First-principles data

[DFT-LDA] Mn1 O3 Zn1 (R32, rhombohedral): largest single-site spin moment (m_max) = 2.724 μ_B
[RPBE] ordered Ge₀.₅Sn₀.₅Si₂N₄ (P1, triclinic), B_Si defect (site 4 of 4), 1 in 8: calculated maximum bandgap in the neighbourhood of the Fermi energy = 2.834 eV, calculated ε(lowest unoccupied) − ε(highest occupied) = 0.000 eV
[revPBE] Ge1 O6 Ti2 (C222, orthorhombic) (remark: doubtful): effective mass of electrons = 1.64 m₀
[PBE+D3(BJ)] ordered InSe₀.₇₅S₀.₂₅ (P3m1, trigonal), V_In⁰ defect (site 2 of 4), 32-atom cell, from the pure elements: E_form = 2.5 eV
[DFT (PBEsol)] ordered Mg₀.₇₅Zn₀.₂₅O (R3̄m, rhombohedral), Mg_Zn⁰ defect, 32-atom cell: calculated maximum bandgap in the neighbourhood of the Fermi energy = 3.476 eV, calculated ε(lowest unoccupied) − ε(highest occupied) = 3.476 eV
[DFT (PBE)] Al1 B7 N8 (Cm, monoclinic), V_B⁰ defect (site 3 of 7), 48-atom cell (remark: doubtful: the moment doesn't fit the electron count, so bands are partly filled on this k-mesh): total magnetic moment per cell = 1.851 μ_B, largest single-site spin moment (m_max) = 0.438 μ_B
[DFT (PBE)] Ga2NAs (Cm), Si substituting for As (site 4 of 4), 25% Si: density of electronic states g(E) within roughly 0.4 eV on either side of the Fermi level = 0.122 states/eV per atom
[r2SCAN meta-GGA] Ir4In5Ga3 (P-43m), Sn substituting for Ga, 1 in 6: ΔE_sub = 0.1 eV